Calculations on the H-capped Si(100)-(2×1) dimer surface, one H per dimer atom, after Cl substitution of 5.1 H per square nanometre (cell area 1.18 nm²) with r²SCAN+rVV10 yield a back-bond scission count per cell of 0.0.
Calculations on a rearranged variant of OH/a-Al2O3 after 3.6 Br-for-OH substitutions per nm² (cell area 1.11 nm²) with r²SCAN+rVV10 (remark: a rebuilt layer, which a real surface needn't reach; one patch of a glass that a learned potential made) yield a back-bond scission count per cell of 7.
With r²SCAN+rVV10, we obtain for Al(111) slab, initially bare, with S surface coverage of 7.3 atoms per square nanometre (cell area 0.83 nm²) (remark: a rebuilt layer, which a real surface needn't reach) a back-bond scission count per cell of 12.
With r²SCAN+rVV10, we obtain for β-Si3N4(0001) with 6.0 NH2 and 6.0 NH per nm², after replacing 4.0 NH2 per nm² by F (cell area 1.50 nm²) a back-bond scission count per cell of 0.0.
Calculations on Cu(100) slab, initially bare, with Br surface coverage of 15.8 atoms per square nanometre (cell area 1.01 nm²) with r²SCAN+rVV10 (remark: a rebuilt layer, which a real surface needn't reach) yield a back-bond scission count per cell of 56.
Calculations on fluorinated monoclinic HfO2 (001) slab, 7.6 bridging F per nm², 5.7 O per nm² replaced by 2 F each (cell area 1.05 nm²) with r²SCAN+rVV10 (remark: the starting surface has a lower form) yield a back-bond scission count per cell of 0.0.
Calculations on initially bare monoclinic ZrO2(-111), after replacing 6.8 O per nm² by 2 Br each (1.33 nm² cell) with r²SCAN+rVV10 (remark: a rebuilt layer, which a real surface needn't reach) yield a back-bond scission count per cell of 5.